Calculated properties

| Compound | System | Theory | Remark | Isotropic component of the ⁹¹Zr hyperfine tensor [MHz] |
|---|---|---|---|---|
| m-zirconium(IV) oxide | defect pair of a strontium substitutional on zirconium and a nitrogen substitutional on oxygen, charge +2, spin 1/2, on the O site with 3 Zr at a mean 2.09 Å, about C1 symmetry, nucleus: Zr with 7 O at 2.01 to 2.32 Å and 1 N at 2.63 Å, 2.63 Å from the atom with the most spin | PBEsol on HSE06 geometries | the isotropic part is numerically unsure by about 3 MHz; the isotropic part lacks core polarization | -13.0 |